Simulation summary

1. In0.4375Al0.25Ga0.3125As0.875P0.125/In0.875Al0.125P on In0.8125Ga0.1875As(110): HSE06+SOC Ec(In0.875Al0.125P) - Ec(In0.4375Al0.25Ga0.3125As0.875P0.125) 0.162 eV, Ev(In0.4375Al0.25Ga0.3125As0.875P0.125) - Ev(In0.875Al0.125P) 0.335 eV, theoretical energy gap of In0.4375Al0.25Ga0.3125As0.875P0.125 0.682 eV, theoretical energy gap of In0.875Al0.125P 1.18 eV
2. Bi2O2S (021) covered by Pt (110): r2SCAN+rVV10 d_min (film–substrate) 2.05 Å, interfacial dipole energy 1.17 eV
3. hexagonal InGaO3 (P63/mmc): QSGW with the vertex vertex-corrected QSGW band gap 4.67 eV, minimum vertical gap Eg,dir at the vertex-corrected QSGW level 4.95 eV; vs experiment: InGaO3 (β-Ga2O3 type, C2/m): band gap 3.3 eV (approximate)
4. AlInP2 (112) [zincblende (110)] covered by SrAgP (10-10), coincidence cell 2: r2SCAN+rVV10 work of separation 0.891 J/m^2, d_min (film–substrate) 2.38 Å, interfacial dipole energy -1.41 eV